{"compound": "Cr2FeAl intermetallic", "space_group": "#216", "system": "(110) facet, 8.0-Å-thick slab", "method": "optB86b-vdW", "remark": "doubtful", "magnetic moment [Bohr magnetons per atom]": 0.43}
{"compound": "MgNbCo2 intermetallic", "system": "(110)-oriented film, ca. 11 Å thick, outermost magnesium exchanged for gallium", "method": "GGA-PBEsol", "magnetic moment [Bohr magnetons per atom]": 0.05}